DFT results

compound  case  theory  remark  defect-induced Si 2p core-level binding-energy shift without final-state effects, for an individual atom 1.5 Å from the defect centre [eV]  initial-state O 1s core-level shift (CLS) in binding energy due to the defect for a single atom at 2.4 Å from its centre (lower in value of 2 inequivalent sites there) [eV]  initial-state contribution to the defect-induced O 1s binding-energy shift ΔEB of an individual atom 2.4 Å from the defect center (algebraically higher of 2 distinct shifts at that distance) [eV]  defect-induced O 1s core-level binding-energy shift without final-state effects, for an individual atom 2.5 Å from the defect centre [eV]  defect-induced Si 2p core-level binding-energy shift without final-state effects, for an individual atom 2.5 Å from the defect centre [eV]  initial-state O 1s core-level shift (CLS) in binding energy due to the defect for a single atom at 2.6 Å from its centre (lower in value of 2 inequivalent sites there) [eV]
amorphous HfO2 on amorphous SiO2  interstitial H (charge -1; 1.5 Å into the amorphous SiO2 from the interface; nearest its centre are H at 0.0 Å, Si at 1.5 Å and O at 2.4 Å) in a stack  PBEsol on HSE06 geometries  atoms' shifts narrowly missed their lab check; one small model of the interface  -1.09  -2.15  -0.65  -0.38  -0.85  -0.60